Simulation summary

PBEsol predicts that Ta2Nb in I4/mmm (remark: without LO-TO splitting) has a highest Γ-point phonon frequency of 180 1/cm. PET-MAD-S 1.6 (machine-learned potential) predicts that trigonal BaMgHg2Al2 in P-3m1 has a C44 of 10.04 GPa, a Poisson's ratio ν_H in the Hill approximation of 0.362, a longitudinal acoustic velocity (polycrystalline average) of 3.286 km s⁻¹, a v_t (polycrystal) of 1.526 km s⁻¹ and a Debye temperature (elastic) of 175.2 K. PBEsol predicts that La2CuSi in Pmm2 (on the lattice of La2CuAl) has a calculated band gap of 0.00 eV. r²SCAN+rVV10 gives CaB2ZrO6 in R-3c a hole effective mass (harmonic mean over directions) of 2.256 mₑ. MACE-MPA-0 (machine-learned potential) gives rhombohedral Y2OH4 in R-3m a formation energy from the elements of -1.35 eV/atom. PET-OMAD-S (machine-learned potential) gives NbVMo2 in F-43m an isotropic shear modulus μ (Hill approximation) of 58.53 GPa, a Young's modulus (Voigt–Reuss–Hill average) of 160.6 GPa, a C11 of 330.7 GPa, a C12 of 147.2 GPa, a C44 of 42.97 GPa and a Poisson's ratio ν_H in the Hill approximation of 0.372. r²SCAN+D3(BJ)-ATM gives RbKS in Pnma an average volume per atom of 31.7 Å³ per atom. HSE06+D3(BJ) gives monoclinic ScBiSb2Se2Te4 in Pm an electron effective mass m* of 0.26 mₑ. PBEsol predicts that tetragonal Zn4Se2STe in I-42m has an electron effective mass m* of 0.10 mₑ. LC-ωPBE gives trigonal LiInGeF6 in P312 a C33 of 43.69 GPa, a C44 of 7.76 GPa, a Poisson's ratio ν_H in the Hill approximation of 0.328, a longitudinal acoustic velocity (polycrystalline average) of 3.367 km s⁻¹, a v_t (polycrystal) of 1.704 km s⁻¹ and a Debye temperature (elastic) of 226.2 K. HSE06 predicts that cubic LaNi4Cu in F-43m has an average volume per atom of 14.2 Å³ per atom. r2SCAN gives monoclinic MgCu2GeTeSe3 in Cm a volumetric mass density of 5.094 g/cm³, a mean distance to the closest neighbouring atom of 2.453 Å, a lattice parameter a of 8.263 Å, a b of 8.238 Å, a cell parameter along the c axis of 6.949 Å and an interaxial angle β in the conventional cell of 125.8 °. PBEsol predicts that Y4AgCd in P4/mmm has a C33 of 66.13 GPa, a C44 of 34.64 GPa, an orientationally averaged unscreened plasma frequency of 2.868 eV, a basal-plane Drude plasma energy ħω_p of 3.342 eV, a Drude ħω_p (c-axis component) of 1.524 eV and a mean ρ_0 × λ over crystal directions of 15.26 10⁻¹⁶ Ω m². LDA gives Sc3Cu2In in P4/mmm a near-Fermi-level density of states (DOS, window half-width ≈ 0.4 eV) of 0.903 states/eV per atom. RPA@r²SCAN predicts that tetragonal TiPtAu in I4mm (remark: doubtful: it includes the strain energy of another functional's geometry) has a formation energy from the elements of -0.73 eV/atom. HISS predicts that B2 NiMn in Pm-3m has a near-Fermi-level density of states (DOS, window half-width ≈ 0.2 eV) of 0.119 states/eV per atom, a spin polarisation of the electronic states near the Fermi level of 100 % and a maximum local spin moment of 4.140 μB.